First-principles data

When Ir at the Ga position (IrGa) in gallium nitride (charge 0, spin 1, about Cs symmetry, nucleus: Ga with 4 N at 1.94 to 1.96 Å, 3.22 Å from the atom with the most spin, mean of 2 alike) is calculated with DFT-HSE06 (remark: the isotropic part lacks core polarization), the isotropic ⁶⁹Ga hyperfine coupling a is 28.5 MHz and the axial ⁶⁹Ga hyperfine coupling b (A∥ = a + 2b) is 1.73 MHz.

We ran DFT-HSE06 on Fe at the Ga position (FeGa) in monoclinic gallium(III) oxide (charge -1, spin 2, on the Ga site with 6 O at a mean 2.00 Å, about Cs symmetry, nucleus: Ga with 4 O at 1.80 to 1.88 Å, 3.28 Å from the atom with the most spin, mean of 2 alike) (remark: rough, as it's sensitive to the k-mesh; the isotropic part lacks core polarization) and found that its isotropic ⁶⁹Ga hyperfine coupling a is 2.19 MHz and its axial ⁶⁹Ga hyperfine coupling b (A∥ = a + 2b) is 0.46 MHz.